| Formula | System | Functional | Remark | Result |
|---|---|---|---|---|
| amorphous Ga-Zn oxide (Ga:Zn = 5:1) | O atom (neighbours Ga at 1.93 Å (which has 4 O), Ga at 1.95 Å (5 O), Ga at 1.95 Å (3 O), Zn at 2.37 Å (6 O); 2.67 Å from the defect) at an O vacancy (charge 0; the missing O was bonded to 3 Ga; nearest metals Ga at 1.5 Å, Ga at 1.6 Å, Ga at 2.8 Å, Ga at 3.1 Å and Ga at 3.7 Å) | LAK ΔSCF on r²SCAN geometries | not checked against measurements; a learned potential made the glass | ΔE_B(O 1s) with respect to the pristine-film O average 0.18 eV |
| SiO2 on Si(001) under 1.5% biaxial tension | O atom (bonded to 2 Si at 1.62 to 1.69 Å with an angle of 154°; 2.2 Å from the defect's centre; 1.9 Å into the Si from the interface) at a Si vacancy (charge -1; spin moment 1 μB; 2.1 Å into the Si from the interface) in a stack | PBEsol ΔSCF on HSE06 geometries | atoms' shifts narrowly missed their lab check; one small model of the interface; the mean of any spin-split line; atoms move off their sites; includes this model's interface dipole | O 1s core-level shift with respect to the mean binding energy in the interior of a-SiO2 without the defect -2.27 eV |
| amorphous Al2O3 on (-201) β-Ga2O3 | O atom (bonded to 2 Al at 1.76 to 1.86 Å and 1 Ga at 2.12 Å; 2.5 Å from the defect's centre; 1.2 Å into the amorphous Al2O3 from the interface) at interstitial H (charge -1; 1.1 Å into the amorphous Al2O3 from the interface) in a stack | PBEsol ΔSCF on HSE06 geometries | atoms' shifts narrowly missed their lab check; one small model of the interface; the glass has partly ordered; includes this model's interface dipole | O 1s core-level shift (CLS) relative to the mean line inside the defect-free β-Ga2O3 -0.59 eV; initial-state part of the O 1s shift (relative to the mean line inside the β-Ga2O3 without the defect) -1.11 eV; final-state (screening) part of the O 1s shift (relative to the mean line inside the β-Ga2O3 without the defect) 0.52 eV |
| SiO2 on Si0.5Ge0.5(001) strained to Si | O atom (bonded to 2 Si at 1.61 to 1.67 Å with an angle of 131°; 3.1 Å from the defect's centre; 1.5 Å into the amorphous SiO2 from the interface) at a Si dangling bond (backed by two Si and one Ge, a centre of the Pb family) (charge -1; 0.7 Å into the Si0.5Ge0.5 from the interface) in a stack | HSE06 ΔSCF | atoms' shifts narrowly missed their lab check; one small model of the interface; the alloy is an ordered stand-in | O 1s BE shift vs. the same atom without the defect -0.67 eV |
| SiO2(101) (α-cristobalite, single SiOH: 4.9 nm⁻²) | O atom (in C2CoNO3; bonded to N; accepting an H bond from O) of the adsorbed product of the step Co(CO)3(NO) → Co(CO)2(NO)* + CO, coverage 0.61 per nm² | PBEsol ΔSCF on r²SCAN+rVV10 geometries | not checked against measurements; the product may have lower forms | ΔBE(O 1s) vs. O bonded to N in Co(CO)3(NO)(g) -1.25 eV |
| amorphous HfO2 with 6.7 OH groups/nm² | O atom (in C9H21O3Ti; bonded to C and Ti, and to Hf of the surface) of the adsorbed product of the step O-H* + Ti(OiPr)4 → O-Ti(OiPr)3* + iPrOH, coverage 0.84 per nm² | r²SCAN ΔSCF on r²SCAN+rVV10 geometries | not checked against measurements; one small patch, and a learned potential made the glass; the product may have lower forms | O 1s XPS chemical shift vs. O bonded to C and Ti in gaseous Ti(O-i-Pr)4 -0.80 eV; initial-state part of the O 1s shift (relative to O bonded to C and Ti in gaseous Ti(OiPr)4) 0.10 eV; final-state (screening) part of the O 1s shift (relative to O bonded to C and Ti in gaseous Ti(OiPr)4) -0.90 eV |
| amorphous indium zinc oxide with an atomic In:Zn ratio of 1:5 | O atom (of a hydroxyl; neighbours Zn at 1.97 Å (which has 5 O), Zn at 2.05 Å (5 O), Zn at 2.09 Å (5 O); H at 0.969 Å; 0.97 Å from the defect) at interstitial H (charge +1; as a hydroxyl; nearest metals Zn at 2.4 Å, Zn at 2.5 Å, Zn at 2.5 Å, Zn at 2.6 Å and Zn at 2.6 Å) | LAK ΔSCF on r²SCAN geometries | a learned potential made the glass; includes a lasting rearrangement of the glass; without the cell's charged background, about 0.2 eV higher per unit of positive charge | ΔE_B(O 1s) with respect to the pristine-film O average 1.42 eV |
| amorphous indium gallium oxide with an atomic In:Ga ratio of 1:2 | O atom (neighbours Ga at 1.92 Å (which has 4 O), Ga at 1.95 Å (4 O), Ga at 2.03 Å (5 O), In at 2.59 Å (6 O); 3.77 Å from the defect) at interstitial H (charge -1; as H on metal; nearest metals Ga at 1.5 Å, In at 2.7 Å, Ga at 2.8 Å, Ga at 3.5 Å and Ga at 3.6 Å) | HSE06 ΔSCF on r²SCAN geometries | not checked against measurements; a learned potential made the glass; usually not the lowest form at this charge; includes a lasting rearrangement of the glass; without the cell's charged background, about 0.2 eV higher per unit of positive charge | ΔE_B(O 1s) with respect to the pristine-film O average 0.79 eV |
| germanium (100) surface (2×1) whose dimers each carry one hydrogen atom and one OH group, with all the groups on the same side of the row | O atom (bonded to 2 Ge of the surface) of reacted O3 (split into O (on Ge) and O2 (on Ge)), coverage 0.78 per nm² | PBEsol ΔSCF on r²SCAN+rVV10 geometries | not checked against measurements; other products may be lower | O 1s binding energy shift relative to O bonded to O in gas-phase O3 -6.68 eV |
| a-SiO2/1L-MoS2 heterostructure | O atom (bonded to 3 Si at 1.76 to 1.78 Å; 5.0 Å from the defect's centre; 5.9 Å into the amorphous SiO2 from the interface) at an O vacancy (charge +2; 2.7 Å into the amorphous SiO2 from the interface) in a stack | PBEsol ΔSCF on HSE06+D3(BJ) geometries | atoms' shifts narrowly missed their lab check; one small model of the interface; atoms move off their sites; not converged with the cell's size | O 1s core-level shift with respect to the mean binding energy in the interior of a-SiO2 without the defect 3.11 eV; initial-state (IS) core-level shift ΔE_IS of O 1s, with the mean binding energy inside the defect-free amorphous SiO2 taken as zero 3.48 eV; final-state contribution to the O 1s core-level shift relative to the mean line inside defect-free amorphous SiO2 -0.37 eV |
| OH/H2O-terminated AlN(0001) (3:1, one adsorbate on each top Al atom) | O atom (bonded to Mo; accepting 2 H bonds from O; one of 2 alike) of intact adsorbed MoO2Cl2, coverage 1.00 per nm² | r²SCAN ΔSCF on r²SCAN+rVV10 geometries | not checked against measurements; the slab has an unscreened polarization field; the surface is metastable, as it has a lower form; less sure, as electrons probably drifted into a level that the hole pulls down | ΔBE(O 1s) vs. O bonded to Mo in MoO2Cl2(g) -2.07 eV; final-state component ΔE_final of the O 1s shift from O bonded to Mo in MoO2Cl2 gas -1.35 eV |
| amorphous In-Ga-Zn-O (In:Ga:Zn = 2:1:3) | O atom (neighbours Zn at 2.03 Å (which has 4 O), In at 2.10 Å (5 O), Zn at 2.17 Å (5 O), In at 2.17 Å (6 O); 3.36 Å from the defect) at an O vacancy (charge 0; the missing O was bonded to 2 In and 2 Zn; nearest metals Zn at 1.4 Å, In at 1.8 Å, Zn at 1.9 Å, In at 2.5 Å and In at 3.5 Å) | r²SCAN ΔSCF | not checked against measurements; a learned potential made the glass | ΔE_B(O 1s) with respect to the pristine-film O average -0.34 eV |
| Si4O5N2 film on the Si(001) substrate | O atom (bonded to 2 Si at 1.66 Å with an angle of 175°; 1.5 Å from the defect's centre; 2.6 Å into the amorphous Si4O5N2 from the interface) at an O vacancy with added F (charge -1; 2.1 Å into the amorphous Si4O5N2 from the interface) in a stack | HSE06 ΔSCF | atoms' shifts narrowly missed their lab check; one small model of the interface | O 1s core-level shift with respect to the mean binding energy in the interior of a-Si4O5N2 without the defect -0.26 eV |
| Al2O3 on (0001) 4H-SiC | O atom (bonded to 3 Al at 1.81 to 1.96 Å; 4.8 Å from the defect's centre; 4.0 Å into the amorphous Al2O3 from the interface at the C face (000-1) of 4H-SiC) at an O vacancy (charge 0; 1.8 Å into the amorphous Al2O3 from the interface at the C face (000-1) of 4H-SiC) in a stack | HSE06 ΔSCF | atoms' shifts narrowly missed their lab check; one small model of the interface | O 1s core-level shift with respect to the mean binding energy in the interior of a-Al2O3 without the defect 0.01 eV |
| amorphous gallium zinc oxide with an atomic Ga:Zn ratio of 1:5 | O atom (of those within 4 Å) whose 1s level changes most at an O vacancy holding one H (charge +1) | LAK ΔSCF on r²SCAN geometries | not checked against measurements; a learned potential made the glass; without the cell's charged background, about 0.2 eV higher per unit of positive charge; some sites include a lasting rearrangement of the glass | O 1s BE shift vs. the defect-free film's O mean (average of 22 sites) 0.16 eV; O 1s BE shift vs. the defect-free film's O mean (lowest of 22 sites) -0.63 eV; XPS binding-energy shift of O 1s from the oxygen average in the defect-free film (highest value among 22 sites) 0.94 eV; relative O 1s binding energy (O mean in the defect-free film set to zero), mean across the 7 sites with 1 Ga + 2 Zn coordination -0.08 eV; relative O 1s binding energy (O mean in the defect-free film set to zero), mean across the 7 sites with 1 Ga + 3 Zn coordination 0.62 eV; O 1s core-level shift (CLS) averaged over the 4 sites with 3 Zn as bonded neighbours and referenced to the mean O binding energy in the defect-free film -0.47 eV |
| NH2-, OH- and NH-terminated amorphous Si2N2O (1.7, 3.4 and 3.4 per nm², respectively) | O atom (in HO2; bonded to O, and to Si of the surface) of the adsorbed product of the step NH2* + H2O2 → OOH* + NH3, coverage 0.85 per nm² | HSE06 ΔSCF on r²SCAN+rVV10 geometries | not checked against measurements; one small patch, and a learned potential made the glass; the surface is metastable, as it has a lower form; the product may have lower forms; less sure, as electrons probably drifted into a level that the hole pulls down | shift in oxygen 1s binding energy from that of oxygen bonded to hydrogen and oxygen in H2O2 vapor -2.52 eV |